| Crystal | Case | Theory | Remark | Result |
|---|---|---|---|---|
| BuNH2 adsorbed on Ru(0001), with a full layer of H in fcc hollows | molecular adsorption, coverage 0.99 nm⁻² | rev-vdW-DF2 | - | shortest bond from adsorbate N to surface Ru 2.45 Å |
| formation of OH* and N* from NH* and O* on the Ni-terminated (100) facet of delta-Ni2Si (axis convention b < a < c) | - | RPBE//rev-vdW-DF2 | - | activation barrier from the separately adsorbed reactants 0.85 eV |
| second transition state in the aqueous cleavage of the Ga-O bond of Ga(OH)2(H2O)-OZn(OH)(H2O)2 (a cluster model of an oxide of In, Ga, Zn or Sn, such as IGZO or ITO) by H3PO4 | 3 further explicit waters, etchant at 1 mol/L, a path on which the metal first binds the new group; at this point: Ga-O breaks | ωB97M-V/SMD//B3LYP-D4 | - | Ga-O Wiberg bond order (bond to the leaving group) 0.09; intrinsic atomic orbital charge on the central Ga 1.35 e; intrinsic atomic orbital charge on the leaving O -1.05 e |
| cleavage of the Si–N bond of the silicon nitride cluster model SiF3-N(SiH3)2 by H3PO4 in aqueous solution | 3 additional explicit H₂O, etchant at 1 mol L⁻¹, associative reaction path | PBE0-D3(BJ)/SMD//B3LYP-D4 | this method missed its lab check | Gibbs energy of the reactant complex relative to the separated reactants (25 °C) 30.2 kJ/mol; Gibbs energy of the first transition state relative to the separated reactants (Si-O forms, 25 °C) 30.9 kJ/mol; Gibbs energy of the first intermediate relative to the separated reactants (adduct, 25 °C) 12.0 kJ/mol; Gibbs energy of the second transition state relative to the separated reactants (H transfer, 25 °C) 37.8 kJ/mol; Gibbs energy of the second intermediate relative to the separated reactants (adduct, 25 °C) 15.6 kJ/mol; Gibbs energy of the third transition state relative to the separated reactants (Si-N breaks, 25 °C) 30.0 kJ/mol |
| α-cristobalite SiO2(101) with 4.9 single silanols per nm² | gain peak (mostly the O-H stretch of hydrogen-bonded OH bonded to Si) in the infrared difference spectrum (after less before, reacting groups only, field normal to the surface, 20 cm-1 line width) of the step O-H* + SiMe2(NMe2)2 → O-SiMe(NMe2)2* + CH4, 1.6 nm² cell | r2SCAN+rVV10 | not checked against measurements; the product may have lower forms | infrared intensity gained (per cell, as that of one line of the same height) 1000 km/mol |
| bare W(110) | reaction Hf(NMe2)4 → C8H23HfN4* + H* (by C-H scission; Hf(NMe2)4 = tetrakis(dimethylamido)hafnium) at a full inhibitor layer of 1,2-ethanedithiol (bound by ethanedithiol → C2H4* + 2 S* + H2; 2.0 per nm²), 1.48 nm² cell, gas at 10 Pa | transition-state theory on rev-vdW-DF2//r2SCAN+rVV10 | not checked against measurements; assumes that the H is carried off; the inhibitors move aside, over an unknown barrier; with estimated vibrations | log10 of the net rate per site in s⁻¹, ignoring competing reactions (150 °C) 0.3; log10 of the net rate per site in s⁻¹, ignoring competing reactions (250 °C) -1.0; log10 of the net rate per site in s⁻¹, ignoring competing reactions (350 °C) -1.9 |
| Ga in place of one Ni atom 0.2 Å below the Al/Ni-terminated NiAl(110) surface | Ga relaxes off the site | rev-vdW-DF2 | - | height of Ga above the clean surface's top atoms 0.61 Å; displacement of Ga from the lattice site 0.81 Å; distance from Ga to the nearest Al 2.65 Å; distance from Ga to the nearest Ni 2.90 Å; Bader charge of Ga -0.64 e; largest displacement of a host atom 0.12 Å |
| splitting of surface-bound BOC(CH3)(CHC(CH3)(O)) into surface-bound acac and one B adatom on the (111) face of Ni | acac: acetylacetonate | harmonic transition-state theory on RPBE//rev-vdW-DF2 | - | log10 of the forward rate constant in s⁻¹ (200 °C) -5.4; log10 of the forward rate constant in s⁻¹ (300 °C) -2.1; log10 of the forward rate constant in s⁻¹ (400 °C) 0.2; log10 of the backward rate constant in s⁻¹ (300 °C, per site at unit coverages) 8.3 |
| gaseous CO | name: carbon monoxide | ωB97M-V//ωB97X-D3(BJ) | - | vertical ionization energy 14.23 eV; adiabatic ionization energy 14.21 eV |
| surface reaction NH3* + O* → NH2* + OH* on the Al-terminated RuAl(100) surface | - | RPBE//rev-vdW-DF2 | a lower minimum lies just before the saddle; the top lies below the separated reactants or products | activation barrier from the separately adsorbed reactants -0.14 eV |
| Si(100)-(2×1), with one H on each dimer atom | etch step (*Ge)2(*SiH)SiH + H2O2(g) → (*Ge)(*SiH)SiH(OH) + *Ge(OH) (H2O2 breaking the Si-Ge back bond; Ge in place of two of the site's Si neighbours), 1.18 nm² cell | transition-state theory on RPBE//r2SCAN+rVV10 | r2SCAN+rVV10 missed its lab check on barriers; a lower path may exist; a structure isn't fully relaxed | log10 of the rate of crossing the barrier in s⁻¹ (from the gas at 1 Torr, per free site, 25 °C) -15.6; log10 of the rate of crossing the barrier in s⁻¹ (from the gas at 1 Torr, per free site, 250 °C) -7.9; log10 of the rate of crossing the barrier in s⁻¹ (from the gas at 1 Torr, per free site, 600 °C) -3.6 |
| polar orthorhombic (Pca21) ZrO2 with Ti on 6.25% of the cation sites | stress-free, one quasi-random Zr30Ti2O64 cell, uniform polarization reversal with oxygen crossing the cation planes, through Pbcm | HSE06 on r2SCAN+rVV10 geometries | not checked against measurements | switching barrier 150.4 meV per formula unit |
| hydroxylated wurtzite ZnO(0001), with 5.6 bridging OH per nm² | reaction Hf(NMe2)4 → Hf(NMe2)3* + NMe2* (with further changes of bonds; Hf(NMe2)4 = tetrakis(dimethylamido)hafnium), 1.08 nm² cell, gas at 10 Pa | transition-state theory on optB88-vdW//r2SCAN+rVV10 | r2SCAN+rVV10 missed its lab check on sticking probabilities; crowded by its periodic images; includes a rearrangement of the surface; the polar slab has an unscreened field; the saddle may be that of another motion; with estimated vibrations | Arrhenius activation energy of the reaction from the adsorbed state (250 °C) 0.34 eV; log10 of the rate constant of the reaction from the adsorbed state in s⁻¹ (250 °C) 9.1 |
| rutile-phase TiO2 with 6 substitutional Ge on the Ti sublattice per 8-formula-unit supercell | one quasi-random cell, stress-free, space group Imm2 | r2SCAN+rVV10 | not checked against measurements | mean bond length of Ti 1.941 Å; shortest bond of Ti 1.932 Å; effective coordination number of Ti 6; largest displacement of Ti from its ideal site 0.00 Å; mean bond length of Ge 1.894 Å; shortest bond of Ge 1.864 Å |
| CrB-type NiB | lattice constants a < c < b | r2SCAN + Boltzmann transport with electron-phonon scattering | this method missed its lab check on Hall coefficients for a constant mean free path | ordinary weak-field Hall coefficient at 295 K (negative if electron-like) (field along a) 1.08 ×10⁻¹⁰ m³/C; ordinary weak-field Hall coefficient at 295 K (negative if electron-like) (field along b) 3.94 ×10⁻¹⁰ m³/C; ordinary weak-field Hall coefficient at 295 K (negative if electron-like) (field along c) 1.50 ×10⁻¹⁰ m³/C; ordinary weak-field Hall coefficient at 295 K (negative if electron-like) (averaged over directions) 2.17 ×10⁻¹⁰ m³/C; phonon-limited Hall mobility at 295 K (from the means over directions) 23 cm²/(V s) |
| O vacancy with added 2 H near the interface of orthorhombic Hf0.5Zr0.5O2(100) on amorphous SiO2 | in orthorhombic Hf0.5Zr0.5O2, 0.3 Å from interface 1 | DFT-HSE06 | one site in one model; the passivant doesn't stay bonded at the defect; this method missed its lab check | transition level above valence band of orthorhombic Hf0.5Zr0.5O2 (+4/+2) 2.81 eV |